[r²SCAN] cubic NbAs2 (#205): density = 6.280 g/cm^3, average distance from each atom to its closest neighbor = 2.570 Å, lattice constant a = 6.356 Å, minimum nearest-neighbour distance for Nb = 2.657 Å; vs experiment: NbAs2 (monoclinic, C2/m): density = 7.41 g/cm³
[GGA-PBEsol] Mn2TaS4 (C2/m): density = 6.490 g/cm^3, average distance from each atom to its closest neighbor = 2.325 Å, lattice constant a = 12.62 Å, lattice parameter b = 3.212 Å, lattice parameter c = 5.921 Å, angle β between the conventional lattice vectors a and c = 116.7 deg
[r²SCAN] TiMgO3 perovskite (#62): density = 4.056 g/cm^3, average distance from each atom to its closest neighbor = 1.971 Å, lattice constant a = 5.272 Å, lattice parameter b = 7.407 Å, lattice parameter c = 5.040 Å, Ti-site bond length averaged over the 6 nearest neighbours = 1.959 Å; vs experiment: TiMgO3 (hexagonal, R-3): density = 3.91 g/cm³
[r²SCAN] rhombohedral SnZr2B (#166): density = 6.663 g/cm^3, average distance from each atom to its closest neighbor = 2.576 Å, lattice constant a = 3.479 Å, lattice parameter c = 22.26 Å, Sn-site bond length averaged over the 6 nearest neighbours = 3.144 Å
[r²SCAN+D3(BJ)] C8H6N2O2Te4 (P-1): density = 3.494 g/cm^3, average distance from each atom to its closest neighbor = 1.365 Å, lattice constant a = 4.242 Å, lattice parameter b = 6.834 Å, lattice parameter c = 11.49 Å, mean distance between the Te site and its first-shell neighbors = 2.059 Å
[r²SCAN] rutile-type PdF2 (#136), initial symmetry Pnnm: density = 5.932 g/cm^3, average distance from each atom to its closest neighbor = 2.036 Å, lattice constant a = 4.759 Å, lattice parameter c = 3.570 Å, minimum nearest-neighbour distance for Pd = 2.036 Å; vs experiment: density = 5.8 g/cm³ (tetragonal), a = 4.94, c = 3.387 Å (rutile type)
[GGA-PBEsol] tetragonal Mn4TaSc (#123): density = 9.232 g/cm^3, average distance from each atom to its closest neighbor = 2.504 Å, lattice constant a = 2.921 Å, lattice parameter c = 9.396 Å, Ta-site bond length averaged over the 14 nearest neighbours = 2.719 Å
[r²SCAN] orthorhombic SnAlZn2Co2 (#38): density = 6.992 g/cm^3, average distance from each atom to its closest neighbor = 2.443 Å, lattice constant a = 4.253 Å, lattice parameter b = 5.358 Å, lattice parameter c = 8.220 Å, Al-site bond length averaged over the 6 nearest neighbours = 2.529 Å